Simulation summary

- ordered Cd0.25Hg0.25Zn0.5Te in Cm, uniaxial strain ε = +1% along [100]: PET-OMat-S (machine-learned potential) lowest optical phonon at the zone centre (negative if imaginary) 25.59 cm⁻¹
- FeSi2 (iron silicide) in Fmmm: v2-sregTM density of states within about 0.4 eV of the Fermi level 0.316 states/eV per atom, largest spin moment on one atom 1.134 μB
- Na2AgTlBr6 (sodium silver thallium bromide) in R3: DFT (LDA) (remark: doubtful: the gap is so narrow that the bands may be inverted) hole mass (harmonic mean over directions) 1.289 m_e
- Ni-In-Sn compound Ni3In2Sn in P6/mmm: DFT-PBEsol elastic constant C33 217.0 GPa, elastic constant C44 49.00 GPa, Poisson's ratio (Hill average) 0.316, longitudinal speed of sound in a polycrystal 4.729 km/s, transverse speed of sound in a polycrystal 2.455 km/s, elastic Debye temperature 319.9 K
- Fe-Pt-Ni compound FePtNi in I4mm: DFT (r2SCAN) net magnetic moment 1.40 μB/atom
- Be-Ta compound Be2Ta in P6/mmm, lattice fixed to that of Be2Zr: hybrid DFT (HSE06) density of states within about 0.2 eV of the Fermi level 0.305 states/eV per atom, mean Fermi velocity 6.231 10⁵ m/s
- NiAs-type IrSn in P63/mmc, +1.5% biaxial strain in the (11-20) plane, other dimensions held: DFT-PBEsol lowest optical phonon at the zone centre (negative if imaginary) 95.55 cm⁻¹
- ordered Rb0.5K0.5ZnSb in P-3m1: DFT (r2SCAN) volume 32.4 Å³/atom
- Au2HgPbTe4 in I-42m: vdW-DF lowest optical phonon at the zone centre (negative if imaginary) 21.95 cm⁻¹
- ordered Ti3Ge0.5Si0.5 in P-6m2: DFT (r2SCAN) volume 15.7 Å³/atom
- MgLaScIn in F-43m: SG4 formation energy -0.32 eV/atom
- ordered Sn0.2Ge0.8 in R3m: DFT-PBEsol (remark: without LO-TO splitting) highest zone-center phonon frequency 274 cm-1
- Ni-Cu-Al compound Ni2Cu2Al in I4/mmm, under biaxial strain of +1% in the (001) plane: OFR2 density of states within about 0.2 eV of the Fermi level 0.452 states/eV per atom
- Zr2SnGeO8 in Cmmm: DFT-PBEsol formation energy -2.59 eV/atom
- MgRh2O6 in P-31m: PBEsol+DMFT largest lasting moment of a d shell in the paramagnet 0.339 μB, largest instantaneous moment of a d shell 1.497 μB, mass enhancement of the quasiparticles 1.237
- Ta-Ir-Co-Al compound TaIrCoAl in R3m: DFT (r2SCAN) hole mass (harmonic mean over directions) 1.038 m_e, largest spin moment on one atom 1.661 μB
- Li3Te (lithium telluride) in Pm-3m: HISS+SOC calculated band gap 0.00 eV
- BaLaPd2As2 (barium lanthanum palladium arsenide) in P-3m1: DFT (r2SCAN) density of states within about 0.2 eV of the Fermi level 0.261 states/eV per atom, Drude plasma energy (mean over directions) 3.403 eV, Drude plasma energy (in the basal plane) 4.150 eV, resistivity times mean free path, ρλ (mean over directions) 28.26 10⁻¹⁶ Ω m², resistivity times mean free path, ρλ (in the basal plane) 19.01 10⁻¹⁶ Ω m²
- Nb-Rh-Pb compound NbRhPb in F-43m: DFT (r2SCAN) calculated band gap 1.02 eV
- InB3As4 in P-4m2: DFT (r2SCAN) volume 16.8 Å³/atom
- SrLa2Se4 in Fd-3m: B1WC calculated band gap 3.16 eV
- Pt-Ni-Cu compound PtNiCu2 in P4/mmm: DFT (r2SCAN) lattice constant a 3.639 Å, lattice constant c 3.697 Å, density 12.92 g/cm³, mean distance to the nearest neighbour 2.573 Å, mean distance from Cu to its 12 nearest neighbours 2.587 Å
- AlZr2SiGe in Imm2: PET-OMat-S (machine-learned potential) (remark: without LO-TO splitting) highest zone-center phonon frequency 382 cm-1
- Na2MnSnS4 (sodium manganese tin sulfide) in I-4, lattice fixed to that of Na2MnSnSe4: PBEsol+DMFT largest lasting moment of a d shell in the paramagnet 4.737 μB, largest instantaneous moment of a d shell 4.765 μB